Calculated properties

[r²SCAN] amorphous InGaZnO4 cooled from the melt at 3 K/ps, Zn atom (bonded to 4 O; 3.69 Å from the defect) at an O vacancy holding one H (charge +1; as H on metal; the missing O was bonded to 3 In and 1 Zn; nearest metals In at 2.1 Å, In at 2.1 Å, In at 2.5 Å, Zn at 2.7 Å and Ga at 3.1 Å) (remark: such values missed their lab check; a learned potential made the glass): nuclear quadrupole coupling constant C_Q of ⁶⁷Zn = 18.4 MHz, η_Q = 0.63
[RPBE//rev-vdW-DF2] PH* on Ir(111) (remark: the same calculation in rev-vdW-DF2 missed its lab check): formation energy with PH3(g) and H2(g) as reference states = -1.76 eV
[HSE] F on O's site in amorphous In-Ga-Zn oxide (In:Ga:Zn = 3:1:2), at an O site originally bonded to In at 2.09 Å, In at 2.10 Å, In at 2.15 Å (remark: a learned potential made the glass; not checked against measurements; one site in one model): O vacancy filling energy relative to ½F2 (q = 0 empty, q = +1 filled, E_F at the CBM, negative if exothermic) = -4.47 eV, O vacancy filling energy relative to ½F2 (q = +2 empty, q = +1 filled, E_F at the CBM, negative if exothermic) = -3.68 eV
[r²SCAN-D4//ωB97X-D3(BJ)] gas-phase ion-pair formation e⁻ + InMe2(PH3) → InMe2⁻ + PH3⁺ + e⁻ (remark: not checked against measurements): thermochemical reaction threshold ΔE(0 K) = 8.79 eV
[r²SCAN+rVV10 with PBEsol's Born charges and ε∞] perovskite BaTiO3 with 2 Hf for Ti in 8 formula units, one quasi-random cell, stress-free, space group Cm, pseudocubic axes a ≤ b ≤ c, single domain at 0 K and fixed strain (remark: this method missed its lab check; the cell is polar, so this may be a frozen ferroelectric's response): effective k value along b over ±1 MV/cm = 46.5, polarization change ΔP along b under a field of 1 MV/cm applied in the stiffer sense = 3.58 μC/cm2, energy stored per unit volume in a 1 MV/cm field along the stiffer of the ±b directions = 1.74 J/cm³, induced polarization along b at 1 MV/cm for the field polarity with the larger response = 4.48 μC/cm2, stored energy density at 1 MV/cm along the b axis for the softer field polarity = 2.37 J/cm³
[ωB97M-V//ωB97X-D3(BJ)] pre-reaction complex of the gas-phase ligand exchange ScCl3 + SiH3N(CH3)2 → Sc(N(CH3)2)Cl2 + SiH3Cl, spin-zero state (remark: not checked against measurements): H(298 K) − ΣH(free reactants, 298 K) = -154.0 kJ mol⁻¹
[DFT-LDA] silicon-doped wurtzite AlN (6.25% of the cation sites) with 2.08% compensating cation vacancies, fully relaxed, single Al44Si3N48 SQS, single domain (remark: the same calculation in r2SCAN+rVV10 missed its lab check): piezoelectric tensor component d33 = 6.1 pm/V, piezoelectric tensor component d31 = -2.5 pm/V, piezoelectric tensor component d15 = -3.3 pm/V, d33,f (clamped film, along c) = 4.62 pm/V
[r²SCAN on r²SCAN+rVV10 geometries] clean RuAl(110) slab, Si atom (in Cl2Si; bonded to 2 Cl, and to 2 Ru of the surface) of reacted Si2Cl6 (split into Cl3Si2 (on Ru) and 3 × Cl (on Al and Ru)), areal coverage of 1.00 per square nanometer (remark: other products may be lower): ground-state q_Bader(Si) = 1.74 e, Q_Bader of Si (final state, incl. core-hole charge) = 0.81 e, change in adsorbate Bader electron population from the ground state to the core-hole state (overestimates electron transfer) = 1.48